Computed values

| compound | case | theory | remark | core-level Cu 2p3/2 binding energy (from the Fermi level, calibrated to one measured line) [eV] | core-level Cu 2p3/2 binding-energy shift (relative to the substrate's own line) [eV] | initial-state part of the Cu 2p3/2 shift (relative to the substrate's own line) [eV] | final-state (screening) part of the Cu 2p3/2 shift (relative to the substrate's own line) [eV] |
|---|---|---|---|---|---|---|---|
| pristine Cu(111) | surface Cu atom (bonded to 9 Cu, and to Cl and Mo of the adsorbate; 0.1 Å above the adsorbate-free surface's top heavy atom; one of 2 alike) beside the adsorbed product of the step MoCl5 → MoCl4* + Cl*, coverage 1.14 per nm² | r2SCAN ΔSCF on r2SCAN+rVV10 geometries | its lab check passed, but had no case like this; the product may have lower forms | 932.67 | -0.14 | -0.19 | 0.05 |